Simulation summary

According to GGA-PBEsol, Ag2Al2Se3S (space group C2) has an average electron effective mass of 0.14 m_0.
According to r2SCAN+D3(BJ), AsAt3 (space group R-3) has a computed smallest valence-to-conduction band gap at the same k-point of 1.818 eV.